When TiSiO4 (Cmmm) is calculated with GGA-PBEsol, the cell volume per atom is 9.2 Å³ per atom.
When ordered W0.5Mo0.5S2 (P-6m2) (+2% biaxial strain in the (0001) plane) is calculated with PET-OMat-S+D3(BJ) (machine-learned potential), the E_strained − E_unstrained is 11.30 meV per atom and the average in-plane stress (tensile positive) is 5.059 GPa.
When GaAlP2 (P3m1) is calculated with GGA-PBEsol (remark: without LO-TO splitting), the maximum zone-center phonon frequency (no LO-TO splitting) is 436 cm^-1.
We ran GGA-PBEsol on anatase-type ZrO2 (I41/amd) and found that its energy relative to the C2/m phase is -43.16 meV per atom.
When Ge5Si9 (R3m) is calculated with PET-MAD-S 1.6 (machine-learned potential), the bulk modulus is 81 GPa.
We ran GGA-PBE on wurtzite MgTe and found that its total (electronic + ionic) dielectric constant is 8.0. Measurements on it find a static permittivity of 6.1 (β, wurtzite).
We ran MACE-MPA-0 (machine-learned potential) on ordered Hf0.125Zr0.875N (C2/m) (-2.25% biaxial strain in the (001) plane) and found that its E_strained − E_unstrained is 15.96 meV per atom and its average in-plane stress (tensile positive) is -9.589 GPa.
When LaYNb2O8 (C2) (+1.12% shear strain between [001] and [010]) is calculated with GGA-PBE, the E_strained − E_unstrained is 0.158 meV per atom and the shearing stress (τ) is 0.331 GPa.
We ran rev-vdW-DF2 on ordered W0.25Mo0.75Se2 (Pmm2) (-1.5% biaxial strain in the (010) plane) and found that its directional harmonic mean hole mass ⟨1/mh*⟩⁻¹ is 1.104 m_0, its E_strained − E_unstrained is 6.635 meV per atom and its average in-plane stress (tensile positive) is -3.417 GPa.
When RbEu2Nb3O10 (P4/mmm) is calculated with PBE+U, the cell volume per atom is 15.4 Å³ per atom.
When K6TaNbSe16 (C2) is calculated with GGA-PBE, the first-shell ⟨d⟩ at the Se site is 2.384 Å.
We ran MACE-MPA-0 (machine-learned potential) on TiNb2N3 (Immm) (+1% uniaxial strain along [001]) and found that its E_strained − E_unstrained is 0.580 meV per atom and its uniaxial tensile stress (negative in compression) is 1.771 GPa.
When HgSnNAs (R3m) is calculated with PET-OMAD-S (machine-learned potential), the elastic stiffness constant C11 is 62.47 GPa, the elastic stiffness constant C12 is 79.27 GPa, the elastic stiffness constant C13 is 68.20 GPa, the elastic stiffness constant C33 is 109.5 GPa and the elastic stiffness constant C44 is 4.02 GPa.
We ran GGA-PBE on NiPd (P-3m1) (-2.25% uniaxial strain along [1-100]) and found that its avg. transverse strain εT is 0.829 %.
When Gd3Pt2Ga5Ge4 (Immm) is calculated with PBE+U, the formation energy is -0.55 eV atom⁻¹.
We ran GGA-PBEsol on GaAlO3 (Pm-3m) and found that its cell volume per atom is 9.6 Å³ per atom.